nickel dioxide (NiO$_2$) [R$\bar{3}$m] by rev-vdW-DF2 (remark: not checked against measurements) => ΔH$_f$(298 K) from Ni(s) and O$_2$(g, 1 bar), harmonic approximation -0.785 eV per atom
corundum vanadium sesquioxide [R$\bar{3}$c] by optB88-vdW//rev-vdW-DF2 (remark: not checked against measurements; open d shells are described poorly without a U) => ΔH$_f$(298 K) from V(s) and O$_2$(g, 1 bar), harmonic approximation -2.527 eV per atom
rhodium(III) oxide(II) by r2SCAN+rVV10//rev-vdW-DF2 (remark: not checked against measurements) => ΔH$_f$(298 K) from Rh(s) and O$_2$(g, 1 bar), harmonic approximation -0.934 eV per atom
trigonal V$_6$C$_5$ by rev-vdW-DF2 (remark: not checked against measurements) => ΔH$_f$(298 K), harmonic approximation -0.646 eV per atom
molybdenum triiodide (MoI$_3$) [P6$_3$/mcm] by rev-vdW-DF2 (remark: not checked against measurements; has imaginary modes; open d shells are described poorly without a U) => ΔH$_f$(298 K) from Mo(s) and I2(g, 1 bar), harmonic approximation -0.466 eV per atom
vanadium tetrafluoride (VF$_4$) [P2$_1$/c] by rev-vdW-DF2 (remark: not checked against measurements; has imaginary modes; open d shells are described poorly without a U) => ΔH$_f$(298 K) from V(s) and F$_2$(g, 1 bar), harmonic approximation -2.867 eV per atom
pyrite platinum diphosphide by r2SCAN+rVV10//rev-vdW-DF2 (remark: not checked against measurements) => formation enthalpy at 298 K including harmonic vibrational contributions, with solid Pt and black phosphorus as reference states -0.794 eV per atom
Nb$_4$N$_5$ [I4/m] by optB88-vdW//rev-vdW-DF2 (remark: not checked against measurements) => ΔH$_f$(298 K) from Nb(s) and N$_2$(g, 1 bar), harmonic approximation -1.235 eV per atom
pyrite-type silicon diphosphide by r2SCAN+rVV10//rev-vdW-DF2 (remark: not checked against measurements) => formation enthalpy at 298 K including harmonic vibrational contributions, with solid Si and black phosphorus as reference states -0.174 eV per atom
rock-salt ZrN [Fm-3m] by optB88-vdW//rev-vdW-DF2 (remark: not checked against measurements) => ΔH$_f$(298 K) from Zr(s) and N$_2$(g, 1 bar), harmonic approximation -1.947 eV per atom
VO$_3$ [C2/m] by RPBE//rev-vdW-DF2 (remark: not checked against measurements; has imaginary modes; open d shells are described poorly without a U) => ΔH$_f$(298 K) from V(s) and O$_2$(g, 1 bar), harmonic approximation -1.838 eV per atom
titanium phosphide (TiP) [P6$_3$/mmc] by r2SCAN+rVV10//rev-vdW-DF2 (remark: not checked against measurements) => formation enthalpy at 298 K including harmonic vibrational contributions, with solid Ti and black phosphorus as reference states -1.343 eV per atom